Calculated properties

[r2SCAN] scacchite (Cl2Mn): computed E_g = 3.31 eV
[HSE06] Cs2F5OTa in I4mm, No. 107: computed E_g = 6.88 eV